Compound, Symmetry, Case, Functional, Remark, Result
tetragonal Cu2 Mg1 Se4 Sn1, I-4, strained +4.5% in shear between [110] and [001], DFT (PBEsol), -, energy relative to the unstrained cell 4.347 meV/atom; shear stress 1.323 GPa
NaInCl4, I-4, -, DFT-LDA, -, lowest optical phonon at the zone centre (negative if imaginary) -29.79 cm⁻¹
orthorhombic F1 H1 Hg1 O1, Pnma, -, hybrid DFT (HSE06), -, density 7.325 g/cm³; mean distance to the nearest neighbour 1.477 Å; lattice constant a 12.00 Å; lattice constant b 3.606 Å; lattice constant c 4.960 Å; mean distance from the Hg site to its 6 nearest neighbours 2.376 Å
orthorhombic In1 Li1 S1 Se1, I212121, under uniaxial strain of +1.5% in the [100] direction, hybrid DFT (HSE06), -, calculated band gap 2.90 eV
trigonal ordered MgSe0.5Te0.5, P3m1, under biaxial strain of -0.5% in the (0001) plane, CHGNet 0.3.0 (machine-learned potential), -, volume 30.4 Å³/atom
tetragonal Li1 O1, P42/mnm, under uniaxial strain of -0.8% in the [100] direction, DFT (r2SCAN), -, lowest optical phonon at the zone centre (negative if imaginary) 123.9 cm⁻¹
cubic Cu1 Ru1 Sn1 Zn1, F-43m, -, RPA@r2SCAN, -, energy of formation -0.02 eV/atom
monoclinic Hf1 Se2 Sn1 Te2, C2/m, -, rev-vdW-DF2, -, density of states within about 0.2 eV of the Fermi level 0.500 states/eV per atom
cubic In2 Pd1 Rh1, Fm-3m, -, hybrid DFT (HSE06), doubtful: it includes the strain energy of another functional's geometry, energy of formation -0.65 eV/atom
tetragonal Mn3 Nb2 Sc1, P4/mmm, -, DFT (PBEsol), -, net moment 0.20 μB/atom
monoclinic ordered Sr2TeBr1.5Cl0.5, Cm, -, r2SCAN+D3(BJ), -, mean distance from Br to its 3 nearest neighbours 3.076 Å; mean distance from Cl to its 3 nearest neighbours 2.933 Å
cubic Au3 Se4 V1, P-43m, under biaxial strain of +0.75% in the (110) plane, DFT (PBEsol), -, volume 26.5 Å³/atom
hexagonal Cu1 Pd3, P63/mmc, -, PET-MAD-S 1.6 (machine-learned potential), -, elastic constant C44 31.14 GPa; Poisson's ratio (Hill average) 0.382; longitudinal speed of sound in a polycrystal 4.516 km/s; transverse speed of sound in a polycrystal 1.975 km/s; elastic Debye temperature 274.3 K
rhombohedral Ge1 S6 Sn2, R-3, -, DFT-LDA, doubtful, hole mass (harmonic mean over directions) 1.483 m_e
CdSiPSb, I212121, -, DFT (r2SCAN), -, mean electron mass 0.13 m_e
trigonal Ge5 Sn1, P3m1, pressurized to 6 GPa, SevenNet-l3i5 (machine-learned potential), -, lowest optical phonon at the zone centre (negative if imaginary) 41.97 cm⁻¹